1. Ga3NPAs (Imm2): SCAN (remark: doubtful: the gap is so narrow that the bands may be crossed or inverted) calculated direct gap Eg,dir 0.030 eV
2. Sc2InBiO6 (Cm): SevenNet-0 (machine-learned potential) Hill-averaged shear modulus GH 39.66 GPa, Hill Young's modulus EH 106.4 GPa, Voigt-Reuss-Hill Poisson ratio ν_VRH 0.342, isotropic aggregate VP 5.053 km/s, transverse sound velocity vt of the polycrystalline aggregate 2.477 km/s, Debye temperature from elastic constants 351.4 K